Simulation summary

According to DFT-LDA, Nb2Ta2AsP3 [C2, no. 5] has a volume per atom of 15.7 Å³ per atom.
At the MACE-MPA-0 (machine-learned potential) level, Pt2Co2RuSi10 [I4mm, no. 107] (pressurized to 12 GPa) shows a volume per atom of 13.8 Å³ per atom.